Simulation summary

Compound & Symmetry & Method & Volume [Å³ per atom] \\
\hline
Au$_4$CuBi$_4$ & I$\bar{4}$2m & HSE & 24.1 \\
TiMo$_3$W$_2$PtAl & Pm & EAM (force field) & 16.5 \\
Au$_2$SnSb & P4/mmm & MS-PBEl & 22.7 \\
Ni$_2$GaS$_4$ & Fd$\bar{3}$m & HSEsol & 15.9 \\